We ran HSE06 ΔSCF on r²SCAN+rVV10 geometries on a C atom (in C4H10Al; bonded to 3 H and C; one of 2 alike) of reacted AlEt3 (split into C4H10Al (on O) and C2H5 (on Si)) on am-SiO2 with a surface OH concentration of 4.1 per nm² (coverage 0.69 per nm²) (remark: its lab check passed, but had no case like this; one small patch, and a learned potential made the glass; the surface is metastable, as it has a lower form; other products may be lower) and found that its core-level C 1s binding energy (from the vacuum level of the adsorbate-free surface, calibrated to one measured line) is 289.93 eV.

When a C atom (in C2H6N; bonded to 3 H and N; one of 2 alike) of reacted SiMe2(NMe2)2 (split into C4H12NSi (on Al and O) and C2H6N (on Al)) on clean (0001)-oriented α-Al2O3 surface (coverage 0.73 per nm²) is calculated with PBEsol ΔSCF on r²SCAN+rVV10 geometries (remark: its lab check passed, but had no case like this; other products may be lower), the core-level C 1s binding energy (from the vacuum level of the adsorbate-free surface, calibrated to one measured line) is 289.88 eV.

When a C atom (bonded to 3 H and N; one of 3 alike) of intact adsorbed AlH3(NMe3) on clean (110)-oriented NiAl surface (coverage 1.08 per nm²) is calculated with r²SCAN ΔSCF on r²SCAN+rVV10 geometries (remark: its lab check passed, but had no case like this; the hole is probably overscreened in this small cell; a charge-transfer final state, so the main line may lie higher), the core-level C 1s binding energy (from the Fermi level, calibrated to one measured line) is 287.24 eV.

When a C atom (bonded to 2 H, N and C, and to Hf of the surface) of intact adsorbed Hf(NEtMe)4 on pristine monoclinic HfO2(-111) (coverage 0.76 per nm²) is calculated with r²SCAN ΔSCF on r²SCAN+rVV10 geometries (remark: its lab check passed, but had no case like this), the core-level C 1s binding energy (from the vacuum level of the adsorbate-free surface, calibrated to one measured line) is 290.89 eV.

We ran PBEsol ΔSCF on r²SCAN+rVV10 geometries on a C atom (in C4F4; bonded to F and 2 C, and to Mo of the surface) of reacted hexafluorobutadiene (split into C4F4 (on Mo) and 2 × F (on Mo)) on clean Mo(110) surface (coverage 0.89 per nm²) (remark: its lab check passed, but had no case like this; other products may be lower) and found that its core-level C 1s binding energy (from the Fermi level, calibrated to one measured line) is 286.29 eV.

When a C atom (in C7H20NSi, which has no bond to the surface; bonded to 2 H, C and N; one of 2 alike) of reacted SiMe3(NEt2) (turned into C7H20NSi (with H from the slab, with no bond to the surface)) on Ru(0001), with a full layer of H in fcc hollows (coverage 0.99 per nm²) is calculated with PBEsol ΔSCF on r²SCAN+rVV10 geometries (remark: its lab check passed, but had no case like this; other products may be lower; the hole is probably overscreened in this small cell), the core-level C 1s binding energy (from the Fermi level, calibrated to one measured line) is 286.79 eV.

We ran r²SCAN ΔSCF on r²SCAN+rVV10 geometries on a C atom (bonded to 3 H and C; one of 2 alike) of intact adsorbed AlMe2(OiPr) on clean Si(100)-p(2×2) surface with asymmetric dimers (coverage 0.85 per nm²) (remark: its lab check passed, but had no case like this; at best metastable, as a reacted form is lower) and found that its core-level C 1s binding energy (from the vacuum level of the adsorbate-free surface, calibrated to one measured line) is 289.78 eV.

We ran PBEsol ΔSCF on r²SCAN+rVV10 geometries on a C atom (bonded to H and 2 C) of intact adsorbed hexafluoroacetylacetone (enol) on am-InGaZnO4 with a surface OH concentration of 6.9 per nm² (coverage 0.86 per nm²) (remark: its lab check passed, but had no case like this; one small patch, and a learned potential made the glass; the surface is metastable, as it has a lower form; at best metastable, as a reacted form is lower; a bond of the surface opens) and found that its core-level C 1s binding energy (from the vacuum level of the adsorbate-free surface, calibrated to one measured line) is 289.52 eV.

When a C atom (in C3H9Si; bonded to 3 H and Si; one of 3 alike) of the adsorbed product of the step N-H* + SiMe3Cl → N-SiMe3* + HCl on β-Si3N4(0001) with 6.0 NH2 and 6.0 NH per nm² (coverage 0.67 per nm²) is calculated with HSE06 ΔSCF on r²SCAN+rVV10 geometries (remark: its lab check passed, but had no case like this; the product may have lower forms), the core-level C 1s binding energy (from the vacuum level of the adsorbate-free surface, calibrated to one measured line) is 288.46 eV.

We ran RPBE ΔSCF on r²SCAN+rVV10 geometries on a C atom (in C4H8O; bonded to 3 H and C) of reacted butanal (turned into C4H9O2 (with OH from the slab, on Ti)) on TiN(111) with a complete O monolayer at the would-be N positions and 1/3 ML of H bound to O (coverage 1.08 per nm²) (remark: its lab check passed, but had no case like this; an idealized termination; other products may be lower; the hole is probably overscreened in this small cell) and found that its core-level C 1s binding energy (from the Fermi level, calibrated to one measured line) is 285.53 eV.

We ran r²SCAN ΔSCF on r²SCAN+rVV10 geometries on a C atom (bonded to 3 H and C; 1.8 Å above the adsorbate-free surface's top heavy atom) of intact adsorbed C2H6 on p(2×2)-O/Ir(111) (0.25 ML, fcc hollow) (coverage 0.98 per nm²) and found that its core-level C 1s binding energy (from the Fermi level, calibrated to one measured line) is 283.48 eV.

We ran RPBE ΔSCF on r²SCAN+rVV10 geometries on a C atom (bonded to 3 H and C; one of 2 alike) of intact adsorbed acetylacetone (enol) on clean Co(0001) surface (coverage 1.19 per nm²) (remark: its lab check passed, but had no case like this) and found that its core-level C 1s binding energy (from the Fermi level, calibrated to one measured line) is 284.58 eV.

We ran r²SCAN ΔSCF on r²SCAN+rVV10 geometries on a C atom (bonded to 3 H and C) of gaseous acetaldehyde (MeCHO) (isolated molecule) and found that its core-level C 1s binding energy (from the vacuum level, calibrated to one measured line) is 291.47 eV, its core-level C 1s binding-energy shift (relative to C bonded to 4 H in gaseous CH4) is 0.63 eV, its initial-state part of the C 1s shift (relative to C bonded to 4 H in gaseous CH4) is 0.97 eV and its final-state (screening) part of the C 1s shift (relative to C bonded to 4 H in gaseous CH4) is -0.34 eV.

When a C atom (bonded to H, O and 2 C) of intact adsorbed iPrOH on clean (110)-oriented RuAl surface (coverage 1.00 per nm²) is calculated with RPBE ΔSCF on r²SCAN+rVV10 geometries (remark: its lab check passed, but had no case like this), the core-level C 1s binding energy (from the Fermi level, calibrated to one measured line) is 286.74 eV.